Formula & Symmetry & System & Functional & Remark & net spin moment [Bohr magnetons per atom] & expt. \\
\hline
RhNi3 & I4/mmm & - & vdW-DF2 & - & 0.61 & - \\
Fe2Pd6Ag (100) surface & No. 12 & 8.1 Å thick film & HSE12s & - & 0.94 & - \\
CsCl-type neptunium arsenide & - & - & PBEsol & - & 1.96 & - \\
Tl2MnSnCl6 & No. 148 & - & r2SCAN & not the ground state & 0.50 & - \\
Fe4IrAl5 & - & (110) film, about 8 Å thick, with Ga for the outermost Al & HSE12 & - & 1.03 & - \\
FePt4Pd (110) surface & No. 123 & 3.9 Å thick film & HSE06 & - & 0.94 & - \\
HoTlS2 & No. 166 & - & HSE06 & not the ground state & 1.00 & - \\
PdNiF6 & R-3 & - & HISS & - & 0.25 & saturation moment per atom = 0.177 μB (LiSbF6 type, 4.2 K, magnetization vs 1/H) \\